Simulation summary

[r2SCAN] intermetallic LaMg2Ag in Fm-3m, no. 225: magnetic moment = 0.00 μ_B/atom
[r2SCAN] Ag1 P2 S6 V1 in P2/c, no. 13: magnetic moment = 0.00 μ_B/atom
[r2SCAN] TlBa2CuO5 (thallium barium copper oxide) in P4/mmm, no. 123: magnetic moment = 0.04 μ_B/atom
[r2SCAN] B2 Ba2 Cd1 O6 in C2/m, no. 12: magnetic moment = 0.00 μ_B/atom
[r2SCAN+rVV10] Mg2ZnP2 (magnesium zinc phosphide) in P-3m1, no. 164: magnetic moment = 0.00 μ_B/atom
[HSE06] As1 B2 K1 O6 in Cc, no. 9: magnetic moment = 0.00 μ_B/atom
[r2SCAN] Sc3NiAl4Si (scandium nickel aluminum silicide) in P-6, no. 174: magnetic moment = 0.00 μ_B/atom
[r2SCAN] LiMnGe2O6 in C2/c: magnetic moment = 0.00 μ_B/atom
[r2SCAN] LaNb2O6 (lanthanum niobium oxide) in Cmmm, no. 65 (remark: the magnetic order is undecided): magnetic moment = 0.06 μ_B/atom
[r2SCAN] intermetallic Li2In in Cmcm, no. 63: magnetic moment = 0.00 μ_B/atom
[PBE] CrSi2 (chromium disilicide) in C2/c, no. 15: magnetic moment = 0.00 μ_B/atom
[r2SCAN] Ba3Hf2SnO9 (barium hafnium tin oxide) in P-3m1, no. 164: magnetic moment = 0.00 μ_B/atom
[r2SCAN] PdTc(SO4)3 in R-3: magnetic moment = 0.00 μ_B/atom
[r2SCAN] Mg3Zr2N3 (magnesium zirconium nitride) in I4/mmm, no. 139: magnetic moment = 0.00 μ_B/atom
[r2SCAN] Mn2FeGe3 (manganese iron germanide) in Cmmm, no. 65: magnetic moment = 1.03 μ_B/atom
[r2SCAN+U+rVV10] AgFeBr4 in P-42c: magnetic moment = 0.83 μ_B/atom
[r2SCAN] Hf6PtAs2 (hafnium platinum arsenide) in P-6, no. 174: magnetic moment = 0.00 μ_B/atom
[r2SCAN] EuReB4 (europium rhenium boride) in Cmmm, no. 65: magnetic moment = 1.11 μ_B/atom
[r2SCAN] KAlCr2O8 (potassium aluminum chromium oxide) in C2/m, no. 12: magnetic moment = 0.00 μ_B/atom
[r2SCAN] BaRu2O7 (barium ruthenium oxide) in C2, no. 5: magnetic moment = 0.00 μ_B/atom
[r2SCAN] Au2Sc3F15 (gold scandium fluoride) in P-1, no. 2: magnetic moment = 0.00 μ_B/atom
[r2SCAN] V2BeB2 (vanadium beryllium boride) in Immm, no. 71: magnetic moment = 0.00 μ_B/atom
[r2SCAN] intermetallic YMgRh4Bi2 in P4/mmm, no. 123: magnetic moment = 0.00 μ_B/atom
[r2SCAN] S2 Se1 Tm2 in C2, no. 5 (remark: 4f moments left out): magnetic moment = 0.00 μ_B/atom